Within optPBE-vdW, Fe₃Pt₄Ni₄ in Immm, #71 is found to have a magnetic moment per atom of 1.1 Bohr magnetons per atom.
An As-for-Ti substitution in tetragonal lead titanate (substituted fraction x = 1/8) was studied in DFT-PBEsol, where its total spin moment per cell equals 1 μ_B and its largest on-site spin moment equals 0.159 μ_B.
Within HSE03, the (100) surface of Na2Tl3Br5 in C2/m (12.7 Å film) is found to have a calculated direct band gap of 3.643 eV.
The (001) face of HfGe in Fm-3m, #225 (10.7 Å thick film) was studied in WC, where its WF equals 4.4 eV.
Within DFT-HSE06, WMo₄N₅ in P-6m2, #187 is found to have an electronic density of states near the Fermi level (within about 0.4 eV) of 0.470 states/eV per atom.
Within optB88-vdW, N substituting for S (site 6 of 8) in Hf2ZrTaS8 in Cm (1 in 16) is found to have an electronic density of states near the Fermi level (within about 0.4 eV) of 0.206 states/eV per atom.
A N-for-O substitution (5-fold site) in La₂FeAlO₆ in C2/m, #12 (16.7% N substitution) was studied in DFT-PBEsol, where its calculated maximum gap around the Fermi energy equals 0.374 eV.
Within DFT-PBEsol, the (10-10) face of WRu₅ in P-62m, #189 (8.2 Å thick film) is found to have a specific surface energy of 3.6 J/m2.